- AgRhS2(01-12) slab [R-3m]: r2SCAN+rVV10 E_surf 0.8 J m⁻²
- Ba4Sb2Te [Cc], (010) surface: r2SCAN+rVV10 E_surf 0.7 J m⁻²
- Cs12Zn5GeSe12(110) slab [P1]: r2SCAN+rVV10 E_surf 0.2 J m⁻²
- Cs5Ba4Nb4O16(010) slab [Cmcm]: r2SCAN+rVV10 (remark: perhaps lowered by a distortion) E_surf 0.2 J m⁻²
- Sc4GeS2 [Cmcm], (011) surface: r2SCAN+rVV10 E_surf 1.3 J m⁻²
- BaSr11Fe8O24(001) slab [Cm]: r2SCAN+U E_surf 0.9 J m⁻²
- Rb2Ir2PtGe3(010) slab [Cmcm]: r²SCAN E_surf 0.2 J m⁻²
- TaIrGe(311) slab [F-43m]: r²SCAN (remark: may be polar) E_surf 2.8 J m⁻²